Calculated properties

amorphous In-Ga-Zn oxide (In:Ga:Zn = 1:4:1), In atom (neighbours O at 2.02, 2.11, 2.13, 2.15 and 2.29 Å; nearest metal Ga at 2.91 Å; 5.43 Å from the defect) at an O vacancy holding one H (charge 0; as H on metal; the missing O was bonded to 1 In and 2 Ga; nearest metals Ga at 1.7 Å, Ga at 1.9 Å, In at 2.4 Å, Ga at 3.4 Å and Zn at 3.5 Å) by r2SCAN (remark: not checked against measurements; a learned potential made the glass; it may ionize in a larger cell; this method's Ga and In couplings were 30 to 70% too small in two measured radicals; the isotropic part lacks core polarization; this form is never the stable one in HSE06) -> ¹¹⁵In hyperfine tensor average (A_xx + A_yy + A_zz)/3 228 MHz, ¹¹⁵In A-tensor principal value (smallest by absolute value) 225 MHz, ¹¹⁵In A-tensor principal value (middle by absolute value) 226 MHz, largest-magnitude eigenvalue of the In-115 hyperfine matrix 233 MHz
As2Se3 (amorphous), reaction As-Se + HF → As-F + H-Se of one molecule with one As-Se bond, one site chosen for a low-lying TS, d(As–Se) = 2.41 Å, ∠As–Se–As = 89°, 3 Se on the attacked As, 2 As on the leaving Se by transition-state theory on r2SCAN+rVV10 (remark: not checked against measurements; a learned potential made the glass; no tunnelling or back reaction) -> log10 of the pre-exponential factor in s⁻¹ at 900 °C, including the zero-point contribution 12.9